lead zirconium oxide (PbZrO3) (Pbam, orthorhombic), interstitial Ru atom (Ru(i)), growth conditions chosen to minimise the dopant's formation energy, Ru chemical potential 0 eV referenced to the element by r2SCAN with HSE06 band edges (remark: a lower state may be missing; not checked against measurements) => defect formation energy ΔHD,q (q = -2, EF = EV) 9.41 eV, defect formation energy ΔHD,q (q = -4, EF = EV) 16.79 eV, formation energy with the Fermi level at midgap 2.43 eV
indium aluminum arsenide (InAl3As4) (P-43m, cubic), Te-for-As substitution (Te(As)), chemically ordered alloy, growth conditions giving the lowest formation energy, Δμ(Te) = -0.38 eV, Δμ(As) = -0.2 eV with respect to elemental Te and As by r2SCAN with HSE06 band edges (remark: not checked against measurements) => defect formation energy ΔHD,q (q = +1, EF = EV) -0.45 eV, defect formation energy ΔHD,q (q = -1, EF = EV) 3.84 eV, formation energy with the Fermi level at midgap 0.63 eV
magnesium zinc selenide (MgZn3Se4) (P-43m, cubic), P-for-Mg substitution (P(Mg)), ordered structure, atoms exchanged with the bulk elements by HSE06 (remark: not checked against measurements) => defect formation energy ΔHD,q (q = -1, EF = EV) 7.30 eV
3R-MoS2, interstitial Mn atom (Mn(i)), growth conditions chosen to minimise the dopant's formation energy, Mn chemical potential -0.84 eV referenced to the element by r2SCAN+rVV10 with HSE06 band edges (remark: a lower state may be missing; not checked against measurements) => defect formation energy ΔHD,q (q = +2, EF = EV) 0.01 eV, defect formation energy ΔHD,q (q = +1, EF = EV) 0.93 eV, defect formation energy ΔHD,q (q = 0, EF = EV) 2.34 eV, defect formation energy ΔHD,q (q = -1, EF = EV) 3.64 eV, defect formation energy ΔHD,q (q = -2, EF = EV) 5.40 eV, formation energy with the Fermi level at midgap 1.44 eV
gallium aluminum phosphide (GaAl3P4) (P-43m, cubic), Si-for-Ga substitution (Si(Ga)), chemically ordered alloy, growth conditions giving the lowest formation energy, Δμ(Si) = -0.25 eV, Δμ(Ga) = -0.94 eV with respect to elemental Si and Ga by r2SCAN with HSE06 band edges (remark: not checked against measurements) => defect formation energy ΔHD,q (q = +1, EF = EV) -1.18 eV, defect formation energy ΔHD,q (q = -1, EF = EV) 3.83 eV, formation energy with the Fermi level at midgap -0.03 eV
ZrSiO4 (I41/amd), Sr on Si's site, in the growth that favours it most, with chemical potentials relative to the elements of -5.91 eV for Sr and -7.11 eV for Si by r2SCAN with HSE06 band edges + a polaron self-interaction correction (remark: not converged with the cell's size; not checked against measurements) => defect formation energy ΔHD,q (q = -1, EF = EV) 9.58 eV
cubic La2O3 (Ia-3, cubic), interstitial K atom (K(i)), growth conditions chosen to minimise the dopant's formation energy, K chemical potential 0 eV referenced to the element by r2SCAN with HSE06 band edges (remark: a lower state may be missing; not checked against measurements) => defect formation energy ΔHD,q (q = +1, EF = EV) -1.33 eV, formation energy with the Fermi level at midgap 1.13 eV
zinc-blende ZnS (F-43m, cubic), interstitial Ta atom (Ta(i)), chemical potentials referenced to the elemental phases by HSE06 (remark: a lower state may be missing; an unsure finite-size correction; a hybrid suits this metal reservoir poorly; not checked against measurements) => defect formation energy ΔHD,q (q = +5, EF = EV) -0.07 eV
Si2CN4 (Aea2, orthorhombic), Re-for-Si substitution (Re(Si)), Δμ_Re = -0.14 eV, Δμ_Si = -2.98 eV, relative to the elemental phases by r2SCAN with HSE06 band edges (remark: the host itself is unstable; the chemical potentials are unsure; an unsure finite-size correction; not checked against measurements) => defect formation energy ΔHD,q (q = +3, EF = EV) -0.08 eV, defect formation energy ΔHD,q (q = -3, EF = EV) 15.99 eV, defect formation energy ΔHD,q (q = -4, EF = EV) 22.30 eV
tungsten oxide (WO3) (P21/c, monoclinic), Re-for-W substitution (Re(W)), chemical potentials referenced to the elemental phases by HSE06 (remark: not converged with the cell's size; a lower state may be missing; a hybrid suits this metal reservoir poorly; not checked against measurements) => defect formation energy ΔHD,q (q = 0, EF = EV) 2.86 eV
BiSbTe3 (P2/m, monoclinic), As-for-Bi substitution (As(Bi)), chemically ordered alloy, growth conditions giving the lowest formation energy, Δμ(As) = -0.01 eV, Δμ(Bi) = -0.67 eV with respect to elemental As and Bi by r2SCAN+rVV10 with HSE06 band edges (remark: an unsure finite-size correction; not checked against measurements) => defect formation energy ΔHD,q (q = 0, EF = EV) 0.14 eV, formation energy with the Fermi level at midgap 0.14 eV
cristobalite-like GeSe2 (I-42d), Ca on Ge's site, in the growth that favours it most, with chemical potentials relative to the elements of -4.65 eV for Ca and -0.9 eV for Ge by r2SCAN+rVV10 with HSE06 band edges (remark: not converged with the cell's size; not checked against measurements) => defect formation energy ΔHD,q (q = 0, EF = EV) 2.42 eV, defect formation energy ΔHD,q (q = -2, EF = EV) 4.69 eV, formation energy with the Fermi level at midgap 2.32 eV
Al8SbAs7 (F-43m, cubic), P-for-As substitution (P(As)), ordered alloy, Wyckoff 24g, coordinated by 4 Al at an average distance of 2.47 Å, most favourable growth limit, chemical potentials relative to the elemental phases of -0.95 eV (P) and -0.71 eV (As) by r2SCAN with HSE06 band edges (remark: not checked against measurements) => defect formation energy ΔHD,q (q = 0, EF = EV) 0.08 eV, formation energy with the Fermi level at midgap 0.08 eV
monoclinic Ga2O3, interstitial C atom (C(i)), chemical potentials referenced to the elemental phases by HSE06 (remark: a lower state may be missing; not checked against measurements) => defect formation energy ΔHD,q (q = -2, EF = EV) 12.85 eV
Al4Sb3As (P-43m, cubic), S-for-As substitution (S(As)), chemically ordered alloy, growth conditions giving the lowest formation energy, Δμ(S) = -2.1 eV, Δμ(As) = -1.22 eV with respect to elemental S and As by r2SCAN+rVV10 with HSE06 band edges + a hydrogenic model with r2SCAN's band mass (remark: not checked against measurements) => defect formation energy ΔHD,q (q = 0, EF = EV) 1.42 eV
magnesium zinc oxide (MgZnO2) (Pmc21, orthorhombic), Y-for-Zn substitution (Y(Zn)), chemically ordered alloy, growth conditions giving the lowest formation energy, Δμ(Y) = -4.76 eV, Δμ(Zn) = 0 eV with respect to elemental Y and Zn by r2SCAN with HSE06 band edges + a hydrogenic model with r2SCAN's band mass (remark: the host itself is unstable; the chemical potentials are unsure; not checked against measurements) => defect formation energy ΔHD,q (q = 0, EF = EV) 1.94 eV